r2SCAN meta-GGA predicts that Ba2FeOsO6 [Fm-3m] has a ΔH_f of -2.21 eV/atom.

DFT (PBE) predicts that Ba₂DyBiO₆ [No. 225] has a ΔH_f of -2.40 eV/atom.